{"compound": "a-Al₂O₃ (7.2 OH/nm²)", "system": "Ru atom (bonded to 8 C) of intact adsorbed RuCpEt(CO)2, surface coverage 0.90 nm⁻²", "method": "PBEsol ΔSCF on r2SCAN+rVV10 geometries", "remark": "not checked against measurements; one small patch, and a learned potential made the glass; the surface is metastable, as it has a lower form; less sure for a transition metal in a compound", "core-level Ru 3d5/2 binding-energy shift (relative to Ru bonded to 8 C in gaseous RuCpEt(CO)2) [eV]": -0.11}
{"compound": "bare RuAl(110)", "system": "surface Ru atom (bonded to 6 Al and 4 Ru, and to N of the adsorbate; 0.2 Å above the adsorbate-free surface's top heavy atom; one of 2 alike) beside intact adsorbed NH2, coverage 1.00 per nm²", "method": "r2SCAN ΔSCF on r2SCAN+rVV10 geometries", "remark": "its lab check passed, but had no case like this", "Ru 3d5/2 relative binding energy (substrate line set to zero) [eV]": 0.39, "ΔBE_initial(Ru 3d5/2) vs. substrate peak [eV]": 0.52, "screening component of the substrate-referenced ruthenium 3d5/2 binding-energy shift [eV]": -0.13}
{"compound": "bare C54-TiSi2(001)", "system": "Ru atom (in O4Ru; bonded to 4 O, and to Si and 2 Ti of the surface) of reacted RuO4 (split into O3Ru (on Si and Ti) and O (on Si and Ti)), coverage 0.64 per nm²", "method": "RPBE ΔSCF on r2SCAN+rVV10 geometries", "remark": "not checked against measurements; the thin slab distorts; the surface is metastable, as it has a lower form; other products may be lower; less sure for a transition metal in a compound", "ruthenium 3d5/2 core-electron binding energy shift (ΔCEBE) from Ru bonded to 4 O in gaseous RuO₄, after addition of the work function of the surface without adsorbate [eV]": -11.55}
{"compound": "(2×2)-O_hcp/Ru(0001) at θ_O = 0.25", "system": "Ru atom (in C8H10O2Ru; bonded to 6 C, and to 2 Ru of the surface) of the adsorbed product of the step Ru(dmbd)(CO)3 → Ru(dmbd)(CO)2* + CO* (dmbd = 2,3-dimethylbutadiene), surface coverage 0.99 nm⁻²", "method": "RPBE ΔSCF on r2SCAN+rVV10 geometries", "remark": "not checked against measurements; the product may have lower forms; less sure for a transition metal in a compound", "core-level Ru 3d5/2 binding-energy shift (relative to Ru bonded to 7 C in gaseous Ru(dmbd)(CO)3, after adding the adsorbate-free surface's work function) [eV]": -2.13}
{"compound": "pristine Cu(111)", "system": "Ru atom (in O3Ru; bonded to 3 O, and to 2 Cu of the surface) of the adsorbed product of the step RuO4 → RuO3* + O*, surface coverage 1.14 nm⁻²", "method": "PBEsol ΔSCF on r2SCAN+rVV10 geometries", "remark": "not checked against measurements; the product may have lower forms; less sure for a transition metal in a compound", "ruthenium 3d5/2 core-electron binding energy shift (ΔCEBE) from Ru bonded to 4 O in gaseous RuO₄, after addition of the work function of the surface without adsorbate [eV]": -8.81}
{"compound": "Mo(110)-(2×1) with 0.5 ML of O in threefold hollow sites", "system": "Ru atom (bonded to 6 C, and to 2 O and Mo of the surface) of intact adsorbed (benzene)(1,3-cyclohexadiene)ruthenium, surface coverage 0.89 nm⁻²", "method": "PBEsol ΔSCF on r2SCAN+rVV10 geometries", "remark": "not checked against measurements; partly dissociated, with a bond stretched by over 18%; at best metastable, as a reacted form is lower; less sure for a transition metal in a compound", "core-level Ru 3d5/2 binding-energy shift (relative to Ru bonded to 10 C in gaseous Ru(C6H6)(chd), after adding the adsorbate-free surface's work function) [eV]": -0.38}
{"compound": "surface-hydroxylated m-HfO₂(1̄11) (2.3 OH_t and 2.3 OH_br per nm²)", "system": "Ru atom (in C8H8O2Ru; bonded to 6 C, and to O of the surface) of the adsorbed product of the step Ru(chd)(CO)3 → Ru(chd)(CO)2* + CO (chd = 1,3-cyclohexadiene), surface coverage 0.76 nm⁻²", "method": "HSE06 ΔSCF on r2SCAN+rVV10 geometries", "remark": "not checked against measurements; the product may have lower forms; less sure for a transition metal in a compound", "core-level Ru 3d5/2 binding-energy shift (relative to Ru bonded to 7 C in gaseous Ru(chd)(CO)3) [eV]": -1.06}
{"compound": "(2×2) phase of fcc-site O on Ir(111) at 1/4 ML coverage", "system": "Ru atom (in C10H9Ru; bonded to 10 C) of the adsorbed product of the step RuCp2 → C10H9Ru* + H* (RuCp2 dissociates at a C-H bond of a ring), surface coverage 0.98 nm⁻²", "method": "r2SCAN ΔSCF on r2SCAN+rVV10 geometries", "remark": "not checked against measurements; the product may have lower forms; less sure for a transition metal in a compound", "core-level Ru 3d5/2 binding-energy shift (relative to Ru bonded to 10 C in gaseous RuCp2, after adding the adsorbate-free surface's work function) [eV]": -0.18, "initial-state part of the Ru 3d5/2 shift (relative to Ru bonded to 10 C in gaseous RuCp2, after adding the adsorbate-free surface's work function) [eV]": 2.14, "final-state (screening) part of the Ru 3d5/2 shift (relative to Ru bonded to 10 C in gaseous RuCp2, after adding the adsorbate-free surface's work function) [eV]": -2.32}